diffusion of the N vacancy along the Σ5 (210)[001] symmetric tilt grain boundary in rock-salt TiN / r2SCAN meta-GGA (remark: not checked against measurements) / E_seg relative to the same defect in bulk TiN (negative = bound) -0.01 eV